DFT results

When the etch step (*O)3Si(OH) + HF(g) → (*O)2SiF(OH) + *OH (HF breaking the Si-O back bond, with a neighbouring group of the surface as the proton's relay) on amorphous SiO2 surface with an OH density of 4.1 nm⁻² (one Si at the site coordinated before the step to O at 1.59, 1.61, 1.64 and 1.65 Å, 1.45 nm² simulation cell) is calculated with r2SCAN+rVV10 (remark: one patch of a glass that a learned potential made; one site of one small amorphous model; the surface is metastable, as it has a lower form), the minimum possible magnitude of the TS imaginary frequency is 217 1/cm.